First-principles data

formula & space group & method & result \\
\hline
CoCr₂Te₄ & C2/m & DFT (LDA) & net magnetic moment μ 1.04 Bohr magnetons per atom \\
BaLaSiGe & Cmc21 & DFT-PBEsol & average volume per atom 28.4 A^3/atom \\